Calculated properties

At the PBEsol level, a neutral Se vacancy in Pb3S2Se (P-3m1) (36-atom cell) shows a mean radial shift ⟨Δr⟩ of the defect's first neighbours (negative if inward) of -0.098 angstrom and a max. displacement of host atoms of 0.115 angstrom.
At the PBEsol level, N substituting for O (next to 1 Nb and 2 W) in WNbO4 (Cmmm) (12.5% N) (remark: doubtful: the cells may differ in a second way, such as a distortion that only some of them made, so their differences needn't come from the stated change) shows a unit-cell edge length a of 6.905 angstrom, a b lattice parameter of 6.971 angstrom, a unit-cell parameter c of 2.855 angstrom, a ⟨dNN⟩ (dopant site, 3-fold coordination) of 1.951 angstrom and a change in cell volume per atom of 1.055 %.
According to r2SCAN, a neutral hafnium monovacancy (V_Hf) in ordered Hf₀.₅Zr₀.₅C (R3̄m) (28 atoms per supercell) has an average DOS within approximately ±0.4 eV of the Fermi level of 0.289 states/eV per atom.
According to r2SCAN+rVV10, A15 Nb3Al (Pm-3n) has an average DOS within approximately ±0.4 eV of the Fermi level of 1.227 states/eV per atom.
According to r2SCAN, GaAlN2 (R3m) has a calculated widest band gap in the vicinity of the Fermi level of 3.204 eV and a calculated occupied-unoccupied gap of 3.204 eV.
At the B3LYP level, a neutral Li interstitial in YLuTa2O8 (P2) (24-atom cell) shows a calculated occupied-unoccupied gap of 0.000 eV, a total spin magnetic moment of the cell of 1 μB and a highest spin moment of any atom of 0.516 μB.
At the PBEsol level, Mg₂CdZn₃O₆(101̄0) surface (P31m) (9.9 Å slab) shows an E_vac − E_CBM of 4.20 eV.
At the rev-vdW-DF2 level, a freestanding sheet of ordered WS₁.₅Se₀.₅ (Pm) (2 layers thick) shows a mean nearest-neighbor separation of 2.435 angstrom, a thickness between the outermost atoms of 9.668 angstrom and an average spacing between neighboring layers of 6.358 angstrom.
According to PBE+D3(BJ), Sb₄SSeTe₄ (Pm) has an average volume per atom of 29.1 Å3/atom.
According to PBE, K5Cl4Br (R-3m) has an average volume per atom of 33.5 Å3/atom.
According to SevenNet-0 (machine-learned potential), ordered Sn₀.₃₇₅Si₀.₆₂₅ (R3) has an elastic tensor component C44 of 11.76 GPa, a highest Γ-point phonon frequency of the simulation cell of 418.0 cm-1, an isotropic Poisson ratio (VRH) of 0.387, a Vickers hardness HV from an empirical formula of 1.749 GPa, a vL (polycrystal) of 3.784 km/s and a polycrystalline shear wave velocity of 1.623 km/s.
At the PBEsol level, a neutral germanium monovacancy (V_Ge) (next to 6 Co and 3 Ti) in Ti₃Co₃Ge₂Si (P3) (27 atoms per supercell) shows an average DOS within approximately ±0.4 eV of the Fermi level of 0.804 states/eV per atom.
At the PBEsol level, the (10-10) surface of CdZn2Se3 (P63mc) (3.5 Å film) shows a surface energy σ of 0.28 J/m^2.
According to PBEsol, ordered Hf₀.₅Ti₀.₅Si₂(1 1 0) surface (F222) (6.3 Å slab) has an electron work function of 4.06 eV.
At the PBEsol level, SnSb(1 0 0) surface (I4̄m2) (14.9 Å slab) shows a mean nearest-neighbor separation of 3.030 angstrom, an extent of the slab's atomic coordinates along the surface normal of 12.02 angstrom and a minimum interatomic distance of 2.979 angstrom.
According to PBE, the (100) surface of ZrTiO4 (Pmn21) (3.9 Å film) has a mean nearest-neighbor separation of 1.848 angstrom, an extent of the slab's atomic coordinates along the surface normal of 2.472 angstrom and a minimum interatomic distance of 1.820 angstrom.
At the PBEsol level, Tl₃AsSe₃(112̄0) surface (R3m) (4.9 Å slab) shows a calculated band-gap energy of 1.68 eV. Experiment gives bulk Tl3AsSe3 (R3m) a band gap of 1.3 eV.
At the Stillinger-Weber (force field) level, Cd₄Hg₂Se₅S (P3m1) shows an elastic tensor component C44 of 24.77 GPa, a highest Γ-point phonon frequency of the simulation cell of 356.8 cm-1, a Cd₂HgS₃–Cd₂HgSe₃ mixing energy (P3m1 endmembers as reference) of 5.530 meV/atom, an isotropic Poisson ratio (VRH) of 0.282, a vL (polycrystal) of 3.751 km/s and a polycrystalline shear wave velocity of 2.067 km/s.
At the PBEsol level, NaSi2N3 (Cmc21) shows a formation enthalpy of -1.17 eV atom⁻¹.
At the PET-OMAD-S (machine-learned potential) level, Ag₂GeO₃(1 0 0) surface (Pmmn) (4.6 Å slab) shows a surface energy σ of 0.75 J/m^2.
At the PBE+D3(BJ) level, a freestanding sheet of WMo₂S₆ (Cm) (2 layers thick) shows a cleaving energy of 0.56 J/m^2.
According to HSE06@PBE, a (100) film of NaHS (about 11 Å thick (on the ordered crystal's own axes), with Li for the outermost Na) has a calculated band-gap energy of 4.22 eV.
At the PBEsol level, GaAl7 (Cmmm) shows a unit-cell edge length a of 8.195 angstrom, a b lattice parameter of 11.27 angstrom and a unit-cell parameter c of 2.820 angstrom.
According to PBEsol, ilmenite-type MgGeO₃(0001) surface (4.6 Å slab) has an ionization energy of 5.06 eV.
At the LDA level, Al₃P₂As(112̄0) surface (P3m1) (7.8 Å slab) shows an E_vac − E_CBM of 4.60 eV.
At the PW91 level, ordered Mg₀.₅Zn₀.₅O(112̄0) surface (R3̄m) (4.5 Å slab) shows a surface energy σ of 2.12 J/m^2.
At the PBEsol level, CaMn₂Ge₂(1 0 0) surface (I4/mmm) (7.9 Å slab) shows a mean nearest-neighbor separation of 2.509 angstrom, an extent of the slab's atomic coordinates along the surface normal of 6.114 angstrom and a minimum interatomic distance of 2.366 angstrom.
At the PET-OMAD-S (machine-learned potential) level, SnGeSe2 (P21/m) (remark: doubtful: it includes the strain energy of another functional's geometry) shows a formation enthalpy of -0.32 eV atom⁻¹.
According to PBE, a neutral zinc monovacancy (V_Zn) in Mg₂ZnO₃ (C2/m) (36-atom supercell, referenced to the pure elements) has an energy of formation of 4.81 eV.
According to PBE, LaRhSi₃(1 0 0) surface (I4mm) (12.7 Å slab) has an average DOS within approximately ±0.2 eV of the Fermi level of 0.361 states/eV per atom.
According to PBEsol, a neutral nitrogen monovacancy (V_N) (site 8 of 8) in GeSi₂N₄ (Pm) (28 atoms per supercell) (remark: doubtful) has a total spin magnetic moment of the cell of 0.457 μB and a highest spin moment of any atom of 0.100 μB.
At the optB86b-vdW level, AgSn₂(1 1 1) surface (Fm3̄m) (3.9 Å slab) shows an electron work function of 4.35 eV.